DFT results

monoclinic PtPdV₆Si₂Ge₂ (Pm, no. 6) by hybrid DFT (HSE06) (remark: doubtful: it includes the strain energy of another functional's geometry) => formation energy referenced to the Pm phases of PtPdV₆Si₄ and PtPdV₆Ge₄ 3.241 meV/atom